[PET-OMAD-S (machine-learned potential)] Al8NiZr2 (space group P4/mmm, #123), neutral zirconium self-interstitial, 44-atom simulation cell, with respect to the elemental phases: ΔEf = -0.19 eV
[PET-OMAD-S (machine-learned potential)] AlIn5N2As4 (space group P3m1, #156), neutral missing nitrogen atom (4-fold site), 36-atom simulation cell, with respect to the elemental phases: ΔEf = -0.32 eV
[OFR2] Al3ScN4 (space group Amm2, #38), neutral missing aluminum atom (site 1 of 2), 64-atom simulation cell, with respect to the elemental phases (remark: doubtful: it includes the strain energy of another functional's geometry): ΔEf = 8.77 eV
[rVV10] AlGa2N3 (space group C2221, #20), neutral interstitial hydrogen, 48-atom simulation cell, with respect to the elemental phases (remark: doubtful: it includes the strain energy of another functional's geometry): ΔEf = 3.29 eV
[HSE06] Mg2Rh4SnGe (space group P4/mmm), neutral Mg-on-Sn antisite, 32-atom cell, from the pure elements (remark: doubtful: it includes the strain energy of another functional's geometry): ΔEf = -0.47 eV
[r2SCAN] Rh6LaSe8 (space group R-3, #148), neutral missing selenium atom (3-fold site), 30-atom simulation cell, with respect to the elemental phases: ΔEf = 2.19 eV
[PET-OMat-S+D3(BJ) (machine-learned potential)] Al7As6Sb (space group R3m), neutral As vacancy (site 6 of 6), 42-atom cell, from the pure elements: ΔEf = 3.41 eV
[PBEsol] AuPd (space group Pmma, #51), neutral missing palladium atom, 32-atom supercell, Au-rich conditions: ΔEf = 0.89 eV
[HSE06] Zn6Ag6Sr (space group C2/m, #12), neutral missing silver atom (site 1 of 3), 26-atom simulation cell, with respect to the elemental phases (remark: doubtful: it includes the strain energy of another functional's geometry): ΔEf = 0.77 eV
[SevenNet-l3i5 (machine-learned potential)] AlFeMnW (space group F-43m, #216), neutral missing aluminum atom, 32-atom simulation cell, with respect to the elemental phases: ΔEf = 2.61 eV
[r2SCAN+SOC] BiSc4S2 (space group P21/m, #11), neutral antisite bismuth on the scandium sublattice (4-fold site), 28-atom simulation cell, with respect to the elemental phases (remark: doubtful: it includes the strain energy of another functional's geometry): ΔEf = 3.44 eV
[r2SCAN+SOC] Sc4BiSb2 (space group I-42d), neutral Bi vacancy, 28-atom cell, from the pure elements (remark: doubtful: it includes the strain energy of another functional's geometry): ΔEf = 3.19 eV
[r2SCAN] Ga6PAs5 (space group C2, #5), neutral missing arsenic atom (site 3 of 3), 36-atom simulation cell, with respect to the elemental phases: ΔEf = 3.83 eV
[vdW-DF-cx] TaZrC2 (space group P3m1, #156), neutral missing zirconium atom (site 2 of 3), 36-atom simulation cell, with respect to the elemental phases (remark: doubtful: it includes the strain energy of another functional's geometry): ΔEf = 8.05 eV
[LDA] Ga4In2As5Sb (space group Pm, #6), neutral missing arsenic atom (site 4 of 5), 48-atom simulation cell, with respect to the elemental phases (remark: doubtful: it includes the strain energy of another functional's geometry): ΔEf = 2.73 eV
[MS0] Ta4Cr3 (space group P6/mmm), neutral Cr vacancy, 28-atom cell, Cr-rich (remark: doubtful: it includes the strain energy of another functional's geometry): ΔEf = 3.48 eV
[PET-MAD-S 1.6 (machine-learned potential)] Cd5Mg3S6Se2 (space group Cm, #8), neutral missing sulfur atom (site 3 of 6), 32-atom simulation cell, with respect to the elemental phases: ΔEf = 3.15 eV
[HSE06] Sc6Al2N (space group Fm-3m), neutral H interstitial, 36-atom cell, from the pure elements (remark: doubtful: it includes the strain energy of another functional's geometry): ΔEf = -0.60 eV
[HSE06] Pb5SSe3Te (space group Cm, #8), neutral missing selenium atom (site 1 of 3), 30-atom simulation cell, with respect to the elemental phases (remark: doubtful: it includes the strain energy of another functional's geometry): ΔEf = 2.46 eV
[LDA] ZnTi10Sb5 (space group C2, #5), neutral antisite titanium on the antimony sublattice (next to 10 Ti), 32-atom simulation cell, with respect to the elemental phases (remark: doubtful: it includes the strain energy of another functional's geometry): ΔEf = 2.06 eV
[PBEsol] Al2PtSr (space group R-3m, #166), neutral missing strontium atom, 32-atom simulation cell, with respect to the elemental phases: ΔEf = 2.20 eV
[PBEsol] Cs2TeCl4I2 (space group I4/mmm, #139), neutral missing chlorine atom, 36-atom simulation cell, with respect to the elemental phases: ΔEf = 1.92 eV
[LDA] CsHSe (space group P-1, #2), neutral hydrogen self-interstitial, 36-atom simulation cell, with respect to the elemental phases (remark: doubtful: it includes the strain energy of another functional's geometry): ΔEf = 1.20 eV
[HSE06] GaIn6N7 (space group R-3, #148), neutral interstitial hydrogen, 28-atom simulation cell, with respect to the elemental phases (remark: doubtful: it includes the strain energy of another functional's geometry): ΔEf = 1.35 eV